Computed values

| compound | space group | system | theory | remark | result |
|---|---|---|---|---|---|
| surface reaction CCN_ads → C2_ads + N_ads on CoAl(110), Al/Co termination | - | - | harmonic transition-state theory on RPBE//rev-vdW-DF2 | - | log10(kf/s⁻¹) at 200 °C -7.9; log10(kf/s⁻¹) at 300 °C -4.5; log10(kf/s⁻¹) at 400 °C -2.1 |
| aluminum nitride (AlN) | - | vacancy–C defect pair (v_{N}–C_{N}), charge +3, spin 1/2, about Cs symmetry, nucleus: C with 4 Al at 1.89 to 2.08 Å, part of the defect and with the most spin | PBEsol on HSE06 geometries | - | isotropic ¹³C hyperfine coupling constant 27.0 MHz; dipolar ¹³C hyperfine coupling constant T (A∥ = a_iso + 2T) 46.5 MHz; Voronoi spin population of the atom 0.545 electrons |
| Si(100)-(2×1), with one H on each dimer atom | - | reaction H2 → H* + H* (opening one of the surface's Si-Si bonds), 1.18 nm² cell, gas at 10 Pa | transition-state theory on optB88-vdW//r2SCAN+rVV10 | r2SCAN+rVV10 missed its lab check on barriers | Ea(from adsorbed state, 250 °C) in the Arrhenius rate law 2.47 eV; lg(k/s⁻¹) for the reaction starting from the adsorbed state, 250 °C -13.2; decadic logarithm of the reverse reaction rate constant, k in s⁻¹, at 250 °C -12.3; log10 of the reaction probability at 250 °C -25.8 |
| SiH3(NiPr2) adsorbed on bare Rh(111) | - | coverage 1.01 per nm², intact | vdW-DF2 | the same calculation in r2SCAN+rVV10 missed its lab check; at best metastable, as a reacted form is lower in r2SCAN+rVV10 | adsorption energy (negative if bound) -0.63 eV |
| α-quartz silica | P3_221, trigonal | oxygen divacancy (v_{O}–v_{O}), in its lowest form at each charge | r2SCAN | the supercell may bias an open shell's anisotropy; not checked against measurements | rate of change of the formation energy with equibiaxial tensile strain in (001), charge -1, Fermi level at the top of the valence band 57 meV/%; strain derivative of the defect formation energy for uniaxial stress along [100] (tensile strain positive), charge state -1, EF at the VBM, minimum over defect orientations 15 meV/%; upper limit over orientations of the formation energy vs. tensile strain slope, uniaxial stress along [100], charge -1, Fermi energy at the valence band edge 28 meV/% |
| amorphous InGaZnO4 cooled from the melt at 270 K/ps | - | O atom (bonded to 2 In and 1 Zn at 1.95 to 2.13 Å), defect-free, quenched sample 5 | LAK on r2SCAN geometries | such values missed their lab check; a learned potential made the glass | NQCC C_Q for ¹⁷O 4.82 MHz |
| clean W(110) | - | Al atom (in C2H6Al; bonded to 2 C, and to 4 W of the surface) of the adsorbed product of the step AlMe3 → AlMe2* + Me*, coverage 0.88 per nm² | r2SCAN ΔSCF on r2SCAN+rVV10 geometries | its lab check passed, but had no case like this; its calibration, in a metal, may not carry over; the product may have lower forms | Al 2p3/2 core-level binding energy relative to EF (calibrated against one experimental peak) 72.17 eV |
| breaking of the O–Si bond of surface-bound SiO, giving O* and Si*, on Mo(110) predosed to 16.9 Si per nm² | - | 1.12 nm² cell | optB88-vdW//rev-vdW-DF2 | not checked against measurements; the surface itself rearranges; the layer rearranges into a higher form than its reference, and a lower one may exist | reaction energy with each species adsorbed separately -0.18 eV |
| tantalum nitride (TaN) | P-62m, hexagonal | O at a vacancy trap on the Ta sublattice, the lowest of the inequivalent Ta sites, O next to 3 Ta and 6 N, including the vacancy's formation, O taken from O2 gas, removed Ta referred to the pure element | RPBE on rescaled r2SCAN geometries | not checked against measurements | E_sol (no ZPE) 0.50 eV; E_sol incl. r2SCAN ZPE 0.57 eV |
| an isolated pair of neutral He and Ta atoms | - | lowest electronic state found, head-on collision, by centre-of-mass energy | scalar-relativistic Hartree-Fock | not checked against measurements | r_min(E = 300 eV) 0.4701 Å; r_min(E = 1000 eV) 0.296 Å; r_min(E = 3000 eV) 0.1822 Å |
| zirconium carbide (ZrC) | Fm-3m, cubic | decohesion between adjacent (111) planes, cut between atomic planes 1.36 Å apart, with Zr outermost on one side and C on the other | PBEsol on rescaled r2SCAN geometries | not checked against measurements; may depend on the slab's thickness; may be of another magnetic state | ideal work of separation to form two surfaces relaxed with (1×1) periodicity 9.03 J m⁻² |
| copper (Cu) | Fm-3m, cubic | freestanding 0.72 nm thick membrane with (100) surface orientation, made, 4 atomic layers, with 7.8 O atoms/nm² adsorbed in an ordered layer on the top face, 300 K, current along [011] | PBEsol on rescaled r2SCAN geometries | not checked against measurements | Sharvin conductance per unit width with EF shifted by -0.2 eV 6.36 G₀/nm; Sharvin conductance per unit width with EF shifted by -0.1 eV 7.14 G₀/nm; Sharvin conductance per unit width with EF shifted by +0.1 eV 8.04 G₀/nm; Sharvin conductance per unit width with EF shifted by +0.2 eV 8.52 G₀/nm |
| sinoite (disilicon dinitride oxide) | - | O vacancy defect (v_{O}), charge +1, spin 1/2, about Cs symmetry | r2SCAN on HSE06 geometries | this charge is never the stable one | total spin-up minus spin-down population of the N atoms 0.34 electrons; total spin-up minus spin-down population of the O atoms 0.03 electrons; total spin-up minus spin-down population of the Si atoms 0.63 electrons |
| w-GaN:B with B at 2.08% of cation sites | - | stress-free, one quasi-random Ga47BN48 cell, uniform polarization reversal through the layered hexagonal structure | r2SCAN+rVV10 | this method missed its lab check; real films switch at far lower fields | theoretical intrinsic coercivity from the steepest slope of the polarization-reversal path, forward 37.6 MV/cm; intrinsic coercive field from the maximum slope of the switching path, backward 37.6 MV/cm |
| lone Rh adatom on stepped Ru(0001) at the B step (triangular microfacet) | - | - | PBEsol | the same calculation in r2SCAN+rVV10 missed its lab check on metal adatoms | atomic adsorption energy at the ascending step edge, relative to the free atom (negative if bound) -6.466 eV |
| amorphous In-Ga oxide (In:Ga = 3:1) | - | Ga atom (bonded to 5 O; to 4 O without the defect; 3.01 Å from the defect) at interstitial H (charge -1; as a hydroxyl; nearest metals Ga at 2.5 Å, In at 2.6 Å, In at 2.9 Å, Ga at 3.0 Å and In at 3.1 Å) | LAK on r2SCAN geometries | such values missed their lab check; a learned potential made the glass; metals trap two of the electrons, and in HSE06 such forms are almost never as stable as charge +1 | C_Q(⁷¹Ga) 9.8 MHz |